Calculations on the etch step (*O)SiF3 + Cl(g) → *O• + SiClF3(g) (Cl• breaking the last Si-O back bond, from the Si side; once the site has reacted with 2 HF) on amorphous SiO2 with 4.1 F per nm² (at a site where one Si atom starts bonded to F at 1.56, F at 1.57, F at 1.57, O at 1.60 Å, 1.45 nm² cell) with HSE06-D3(BJ)//r2SCAN+rVV10 with a CCSD(T) cluster correction (remark: this method missed its lab check on barriers; one patch of a glass that a learned potential made; one site of one small amorphous model; semilocal DFT tends to lower or remove radicals' barriers; the surface is metastable, as it has a lower form; without the halogen atom's spin-orbit coupling) yield a transition state energy with respect to the separated reactants of 1.75 eV. With r2SCAN ΔSCF on r2SCAN+rVV10 geometries, we obtain for a surface O atom (bonded to 2 Zr, and to O of the adsorbate; 0.1 Å above the adsorbate-free surface's top heavy atom) beside intact adsorbed O3 on bare (1̄11) surface of monoclinic ZrO₂ (coverage 0.75 per nm²) (remark: its lab check passed, but had no case like this; less sure, as electrons probably drifted into a level that the hole pulls down) an EB(O 1s) (adsorbate-free surface E_vac = 0, calibrated to one experimental line) of 537.26 eV, an O 1s core-level shift with respect to the substrate line of 2.11 eV and a core-hole screening contribution to the O 1s BE shift relative to the substrate signal of 0.29 eV. Calculations on an O vacancy near the interface of nitrided SiO2 on 4H-SiC(11-20) (0.6 Å into the amorphous SiO2 from interface 1, at a site bonded to 2 Si) with TASK (remark: one site in one model; the defect moves or rebonds away from this site; the same calculation in HSE06 missed its lab check) yield a defect effective U parameter centered on charge state -1 of -1.95 eV. With r2SCAN with semicore states, we obtain for an O atom (bonded to 4 Zn at 1.91 to 2.03 Å) in amorphous Ga-Zn mixed oxide with a molar Ga-to-Zn ratio of 1:2 (defect-free, quenched sample 7) (remark: such values missed their lab check; a learned potential made the glass) a NQCC C_Q for ¹⁷O of -2.34 MHz. Calculations on a Ga atom (bonded to 4 O; 2.30 Å from the defect) at an O vacancy with one H 3.1 Å away (charge -1; as H on metal; the missing O was bonded to 3 Ga; the metals nearest to the vacant site are Ga at 1.6 Å, Ga at 2.3 Å, Ga at 2.6 Å, Ga at 3.0 Å and Zn at 3.2 Å) in amorphous In-Ga-Zn oxide (In:Ga:Zn = 1:4:1) with r2SCAN meta-GGA (remark: such values missed their lab check; a learned potential made the glass; it may ionize in a larger cell; metals trap two of the electrons, and in HSE06 such forms are almost never as stable as charge +1; includes a lasting rearrangement of the glass) yield a ⁷¹Ga QCC (C_Q) of -14.4 MHz and a ηQ of 0.74. Calculations on a Ga atom (bonded to 4 O; 3.42 Å from the defect) at an O vacancy holding one H (charge +1; as H on metal; the missing O was bonded to 1 In and 2 Zn; nearest metals Zn at 1.9 Å, Zn at 2.0 Å, In at 2.1 Å, In at 3.3 Å and Ga at 3.4 Å) in amorphous In-Ga-Zn oxide (In:Ga:Zn = 3:1:2) with HSE06 on r2SCAN geometries (remark: such values missed their lab check; a learned potential made the glass) yield a ⁷¹Ga QCC (C_Q) of 22.0 MHz. With r2SCAN meta-GGA, we obtain for an In atom (bonded to 5 O; 3.78 Å from the defect) at an O vacancy holding one H (charge +1; as H on metal; the missing O was bonded to 4 In; nearest metals In at 2.0 Å, In at 2.4 Å, In at 2.5 Å, In at 2.7 Å and Zn at 3.1 Å) in amorphous In-Zn mixed oxide with a molar In-to-Zn ratio of 5:1 (remark: not checked against measurements; a learned potential made the glass; without the cell's charged background, about 0.2 eV higher per unit of positive charge; with the core hole its sign may differ) an In 1s binding energy shift in the initial-state approximation, relative to the In mean in the pristine film of -0.09 eV and an initial-state indium 1s core-electron binding energy minus that of the same atom without the defect of 0.06 eV. Calculations on substitutional Cd (Cd_C) in C (space group Fd3̄m, No. 227) (charge -1, spin 1/2, about C3v symmetry, nucleus: C with 3 C at 1.48 to 1.50 Å and 1 Cd at 1.90 Å, 3.09 Å from the atom with the most spin, mean of 3 alike) with PBEsol on HSE06 geometries (remark: a mean over unlike nuclei or directions) yield a ¹³C Fermi contact term a of 3.64 MHz, a dipolar part of the ¹³C hyperfine interaction, (A∥ − A_iso)/2 of 8.37 MHz and a Voronoi atomic spin population ρ of 0.071 electrons. Calculations on the formation of BH₂* and hfac* from BH₂OC(CF₃)(CHC(CF₃)(O))* on the (211) facet of Rh (hfac: hexafluoroacetylacetonate) with harmonic transition-state theory on RPBE//rev-vdW-DF2 (remark: a lower, chelated state may have been missed) yield a base-10 logarithm of the forward reaction rate constant in s⁻¹ at 200 °C of 3.0, a base-10 logarithm of the forward reaction rate constant in s⁻¹ at 300 °C of 4.8 and a base-10 logarithm of the forward reaction rate constant in s⁻¹ at 400 °C of 6.0. Calculations on interstitial Si near the interface of Si4O5N2 on Si(001) (1.6 Å into the Si from interface 1, bonded to 5 Si at charge +2, bonded to 4 Si at charge -1) with HISS (remark: one site in one model; the defect moves or rebonds away from this site; its depth differs with its charge; the same calculation in HSE06 missed its lab check) yield a defect effective U parameter centered on charge state +1 of 0.43 eV. Calculations on aqueous [Sr(C10H12N2O8)(H2O)3]²⁻ (tricapped trigonal prismatic, singlet, ligand bound by 2 amine N and 4 carboxyl O; ligand, in any protonation state: ethylenediaminetetraacetate) with ωB97M-V/SMD//B3LYP-D4 with no outer waters yield an E_HOMO of -8.997 eV, a LUMO energy level (E_LUMO, potentially a diffuse state) of 0.664 eV, a solvation energy ΔE_solv in implicit solvent of -832.2 kJ/mol and a molecular dipole moment referenced to the center of mass of 14.56 D. With optB86b-vdW, we obtain for a bilayer of PtSSe (S-Pt-Se from the bottom) on GaS in AbbA BaC stacking (sites lettered from the bottom, anions in capitals, strained to a common lattice) (remark: not checked against measurements) an electrostatic potential of the top vacuum region relative to the bottom one of 598.1 mV, an interlayer C-mode frequency (rigid-layer approximation) of 14.8 cm-1 and an out-of-plane rigid-layer mode frequency of 30.0 cm-1. With BEEF-vdW on rev-vdW-DF2 geometries, we obtain for an ordered monolayer of the sulfonic acid C4H10O3S (R-SO3H → RSO3* + H*, R = butyl, H* on a surface anion) on bare MgO(100) (3.25 molecules per nm², 2 per cell) (remark: not checked against measurements) an energy of reaction per attached molecule starting from the unfunctionalised substrate and the gas (negative if downhill) of -1.97 eV. Calculations on Co at the Σ3 (112)[1-10] symmetric tilt grain boundary in fcc Ir (substituting for Ir, 5.52 solute atoms per nm²) with DFT-LDA yield a Co dopant magnetic moment of 1.27 Bohr magnetons. With B3LYP-D4/C-PCM with no outer waters, we obtain for [Sn(C₂HO₄)(H₂O)₃]+ in water (roughly square pyramidal, singlet, ligand bound by 2 carboxyl O, protonated at carboxyl O; ligand, in any protonation state: oxalate) a shortest Sn–O(carboxyl) bond length of 2.340 Å, a d_max(Sn–O_carboxyl) of 2.398 Å, a length of the shortest Sn–OH₂ bond of 2.475 Å and a longest Sn–O(H2O) bond of 2.509 Å. With r2SCAN meta-GGA, we obtain for tetragonal (P42/nmc) Hf0.5Zr0.5O2 with Mg on 6.25% of the cation sites and compensating vacancies on 3.12% of the O sites (clamped to the polar phase's (111) plane at -2% biaxial strain, in its own lowest orientation, one quasi-random Hf15Zr15Mg2O62 cell) (remark: not checked against measurements; the tetragonal cell is distorted, and is tetragonal only on average) a shortest cell edge in the pseudocubic setting of 5.079 Å, a length of the middle pseudocubic axis of 5.102 Å and a longest edge of the pseudocubic cell of 5.183 Å. With rev-vdW-DF2, we obtain for IrCl3 adsorbed on Si-terminated IrSi(011) (axes b < a < c) precovered with 7.6 Si per nm² (1.57 nm² cell) (remark: an adsorbed state may be short-lived; it may split as it lands) a Bader charge on the adsorbate (net) of -2.00 e, a ΔΦ_ads of 0.65 eV and a highest unscaled harmonic adsorbate frequency ω_max of 302 cm-1. With r2SCAN-D4//ωB97X-D3(BJ), we obtain for the precursor complex in the gas-phase ligand metathesis of IrCl₃ with SiH₃N(CH₃)₂ yielding Ir(N(CH₃)₂)Cl₂ and SiH₃Cl (triplet) (remark: not checked against measurements; strong spin-orbit coupling is left out) a ΔH_298 with respect to the isolated reactants of -177.5 kJ/mol. Calculations on the reaction CO* → C* + O* on Al-terminated RuAl(100) precovered with 11.2 CO per nm² (1.07 nm² cell) with RPBE//rev-vdW-DF2 (remark: the surface itself rearranges; it binds differently on the clean surface) yield a ΔETS relative to the clean surface (gas-phase reference for both) of 2.96 eV. Calculations on a surface Si atom (bonded to Si and 2 Ge, and to N of the adsorbate; 0.4 Å below the adsorbate-free surface's top heavy atom) beside reacted trisilylamine (split into SiH3 (on Ge) and H6NSi2 (on Si)) on clean, dimerized Si₀.₅Ge₀.₅(100) with p(2x2) dimer buckling (coverage 0.82 per nm²) with HSE06 ΔSCF on r2SCAN+rVV10 geometries (remark: its lab check passed, but had no case like this; one random arrangement of the alloy; other products may be lower) yield an EB(Si 2p3/2) (adsorbate-free surface E_vac = 0, calibrated to one experimental line) of 104.84 eV and a Si 2p3/2 core-level shift with respect to the substrate line of 0.62 eV. Calculations on the reaction Ge-Se + CH3OH → Ge-OCH3 + H-Se of one molecule with one Ge-Se bond in non-crystalline GeSe (at one 2.4 Å bond picked as typical, with the attacked Ge bonded to 2 Se and 2 Ge, and the leaving Se to 2 Ge at an angle of 96° to the bond) with PBE0-D3(BJ) on r2SCAN+rVV10 geometries (remark: the same calculation in r2SCAN+rVV10 missed its lab check on reaction energies; a learned potential made the glass; the search may have missed a lower form) yield an energy of the product minus that of the free molecule plus the empty glass of 1.35 eV. Calculations on the band of the bend of OH bonded to two Al (the 2nd highest in wavenumber of 3 such; one mode per cell) at the reacting site after the step O-H* + SiPh(OMe)3 → O-SiPh(OMe)2* + MeOH on hydroxylated α-Al2O3(0001), with 15.3 bridging OH per nm² (1.4 nm² cell) with rev-vdW-DF2 (remark: such values missed their lab check in r2SCAN+rVV10; the product may have lower forms) yield an ω_harm of 880 cm-1. Calculations on an O atom (neighbours Ga at 1.86 Å (which has 4 O), Ga at 2.09 Å (6 O), In at 2.19 Å (6 O), In at 2.40 Å (6 O)) in amorphous In-Ga mixed oxide with a molar In-to-Ga ratio of 3:1 (defect-free, quenched sample 6, rearranged to a lower form, 1 eV broadening, energy scale calibrated to ZnO's measured peak) with r2SCAN with half a core hole (remark: such values missed their lab check; a learned potential made the glass) yield an O K-edge NEXAFS peak position (5th of 5) of 546.0 eV. Calculations on the aqueous cleavage of the Si-O bond of Si(CH3)2(OH)-OSi(OH)3 (a cluster model of a low-k organosilicate) by H2F3⁻ (3 further explicit waters, etchant at 1 mol/L, an alternative to the lowest path found, associative path) with PBE0-D3(BJ)/SMD//B3LYP-D4 (remark: this method missed its lab check) yield an effective activation Gibbs energy at 25 °C (maximum rise above the lowest preceding minimum, reactants included) of 81.6 kJ/mol. With r2SCAN+rVV10 + harmonic transition-state theory on rescaled rev-vdW-DF2 geometries and vibrations, we obtain for indiffusion of atomic fluorine at the cobalt/silicon-terminated CoSi₂(110) surface (1.2 F atoms/nm², from its most stable site on the surface to that up to 2.15 Å deep) (remark: not checked against measurements) a log₁₀(k/s⁻¹) at 200 °C of -36.4, a log₁₀(k/s⁻¹) at 300 °C of -27.9 and a log₁₀(k/s⁻¹) at 400 °C of -22.0. Calculations on a Ga vacancy near the interface of Al2O3 on Ga-terminated GaAs(001) (0.8 Å into the GaAs from interface 1, the upper cation-terminated (001) face of GaAs against Al2O3, at a site bonded to 2 As + 2 O) with r2SCAN meta-GGA (remark: one site in one model; the same calculation in HSE06 missed its lab check) yield a defect effective U parameter centered on charge state -1 of 1.28 eV and a defect effective U parameter centered on charge state -2 of 0.13 eV. Calculations on an excess Co atom in non-crystalline Hf₂Si₂O₅N₂ (mean over cells' lowest sites) with HSE06 on r2SCAN geometries (remark: not checked against measurements; a learned potential made the glass) yield a charge-state transition level (2+/+) referenced to the VBM of 2.68 eV, a charge-state transition level (+/0) referenced to the VBM of 3.12 eV and an acceptor ionization energy (0/-) of 3.39 eV. With HSE06 on r2SCAN geometries, we obtain for an H atom (of a hydroxyl; nearest O at 0.981 and 1.98 Å; its O has In at 2.26 Å (which has 6 O), In at 2.28 Å (7 O), In at 2.39 Å (6 O), In at 2.54 Å (6 O)) at interstitial H (charge +1; as a hydroxyl; nearest metals In at 2.6 Å, In at 2.7 Å, In at 2.7 Å, Ga at 2.8 Å and In at 3.0 Å) in In-Ga-Zn oxide (amorphous, 3:2:1 metal atomic ratio) (remark: such values missed their lab check, which had only other elements; a learned potential made the glass) a quadrupolar coupling C_Q(²H) of 0.253 MHz and a ηQ of 0.06. Calculations on the S primary knock-on atom (PKA) in MoS₂ (2H polytype, bonded to 3 Mo, 150-atom cell at 0 K, at r2SCAN+rVV10's lattice, kicked along [-0.11 -0.89 1 -0.55], 104° from pointing at a bonded neighbour, on a line that passes 1.1 Å from the S atom 4.7 Å ahead, one trajectory after a recoil of 14.3 eV) with r2SCAN molecular dynamics yield a number of molybdenum vacancies remaining of 0.00, a number of sulfur vacancies remaining of 1, a number of surviving interstitials, off-site atoms and antisites of 2, a number of atoms that replaced another atom of the same element of 0.00 and a final PKA distance d_final from its starting site of 5.1 Å. Calculations on an O atom (neighbours Zn at 1.95 Å (which has 5 O), Ga at 2.06 Å (5 O), In at 2.10 Å (5 O), In at 2.21 Å (6 O); 2.57 Å from the defect) at an O vacancy with one H 2.9 Å away (charge 0; as H on metal; the missing O was bonded to 3 In and 1 Ga; the metals nearest to the vacant site are In at 1.8 Å, In at 2.2 Å, Ga at 2.2 Å, In at 3.4 Å and In at 3.6 Å) in amorphous InGaZnO₄ (a-InGaZnO₄) with LAK on r2SCAN geometries (remark: not checked against measurements; a learned potential made the glass; it may ionize in a larger cell; this form is never the stable one in HSE06) yield an A_iso(¹⁷O) of -33.4 MHz, a principal ¹⁷O hyperfine coupling constant of smallest magnitude of -24.0 MHz, a ¹⁷O hyperfine principal value (intermediate in magnitude) of -24.4 MHz and a largest-magnitude principal value of the ¹⁷O hyperfine tensor of -51.6 MHz. Calculations on the reaction of TiBr₂I₂ with HI to form TiBrI₃ and HBr in the gas phase with PBE0-D3(BJ)//ωB97X-D3(BJ) (remark: the same calculation in ωB97M-V missed its lab check on transition metals' reaction enthalpies) yield a molar reaction enthalpy ΔrH at T = 298 K of 8.5 kJ/mol. Calculations on the reaction N2O* → N2* + O* on Ru(0001) precovered with 2.9 PF3 per nm² (1.02 nm² cell) with r2SCAN+rVV10//rev-vdW-DF2 (remark: not checked against measurements) yield a ΔrE for separately adsorbed species of -2.98 eV.